Simulation summary

| compound | space group | case | functional | remark | surface energy [J/m^2] | measured |
|---|---|---|---|---|---|---|
| Y3C | Immm | (010) surface, 9.9 Å film | DFT-HSE06 | doubtful: it includes the strain energy of another functional's geometry | 0.82 | - |
| (001)-oriented TiCoAl surface | Cmcm | d_slab = 8.0 Å | HSE12s | doubtful: it includes the strain energy of another functional's geometry | 2.42 | - |
| CaRu2O6 | P-31m | (11-20) surface, 10.4 Å film | DFT-PBEsol | - | 0.96 | - |
| (010)-oriented Au₃In₂Sn surface | P2₁/m | d_slab = 7.7 Å | MS-B86bl | doubtful: it includes the strain energy of another functional's geometry | 0.53 | - |
| (100)-oriented Rh₂Sb surface | Pnma | d_slab = 8.5 Å | PET-OMat-S (machine-learned potential) | - | 1.08 | - |
| (010)-oriented VGaO₃ surface | Cmcm | d_slab = 12.1 Å | DFT-r2SCAN | not the ground state; doubtful: the cells may be in different spin or electronic states, so their differences needn't come from the stated change | 1.08 | - |
| (001)-oriented GaVO₄ surface | C2/m | d_slab = 6.2 Å | r2SCAN+D3(BJ)-ATM | - | 0.55 | - |
| (100)-oriented LuAu₃ surface | Pmmn | d_slab = 7.4 Å | SevenNet-0 (machine-learned potential) | - | 0.85 | - |
| Ru5Ni2 | R-3m | (11-20) surface, 6.6 Å film | DFT-PBEsol | - | 2.98 | - |
| (010)-oriented Zr₂CoS₄ surface | Cm | d_slab = 7.2 Å | MACE-MPA-0 (machine-learned potential) | - | 0.84 | - |
| (112̄0)-oriented Ti₂In₂N surface | R3̄m | d_slab = 10.9 Å | DFT-HSE06 | doubtful: it includes the strain energy of another functional's geometry | 1.25 | - |
| TiO2 | Pnma | (001) surface, 18.1 Å film | DFT-r2SCAN | - | 0.86 | TiO2 (rutile, P42/mnm): mean surface energy = 2.2 J/m² (calorimetry) |
| (100)-oriented Ti₂V₃Si₄ surface | P2₁/c | d_slab = 12.1 Å | DFT-PBEsol | - | 2.36 | - |
| (100)-oriented Ge₉C surface | Imm2 | d_slab = 3.8 Å | vdW-DF2 | doubtful: it includes the strain energy of another functional's geometry | 0.52 | - |
| (010)-oriented Sr₅Ca surface | Pmmn | d_slab = 12.5 Å | DFT-r2SCAN | - | 0.47 | - |
| (010)-oriented Y₂IrSi surface | Amm2 | d_slab = 6.2 Å | HSE12 | doubtful: it includes the strain energy of another functional's geometry | 1.40 | - |
| (311)-oriented CaTl₃ surface | Pm3̄m | d_slab = 5.7 Å | DFT-PBEsol | doubtful: the cells may differ in a second way, such as a distortion that only some of them made, so their differences needn't come from the stated change | 0.52 | - |
| (100)-oriented ZnO surface | I4/m | d_slab = 8.2 Å | DFT-HSE06 | - | 0.60 | - |
| (010)-oriented Ba₂Ag surface | Pnma | d_slab = 4.8 Å | DFT-r2SCAN | - | 0.40 | - |
| (110)-oriented BaPdZnSb₂ surface | P4/nmm | d_slab = 7.1 Å | PET-MAD-S 1.6 (machine-learned potential) | - | 0.64 | - |
| (112̄0)-oriented RbCrSe₂ surface | R3̄m | d_slab = 3.8 Å | DFT-r2SCAN | - | 0.31 | - |
| (100)-oriented CdHg₂SSe₂ surface | Cmc2₁ | d_slab = 12.8 Å | DFT-PBEsol | - | 0.18 | - |
| (100)-oriented RbIO₂F₂ surface | Pca2₁ | d_slab = 12.7 Å | DFT-HSE06 | - | 0.19 | - |
| (001)-oriented orthorhombic perovskite CaRuO₃ surface | - | d_slab = 7.9 Å | r2SCAN+rVV10 | doubtful: it includes the strain energy of another functional's geometry | 1.64 | - |